Calculated properties

[DFT-LDA] MoReS4 (space group Pm), sheet, 1 layer: electron work function = 4.8 eV
[r2SCAN meta-GGA] Nb2MoSi6 (space group C222): mean density of states in a window of roughly ±0.4 eV centred on EF = 0.294 states/eV per atom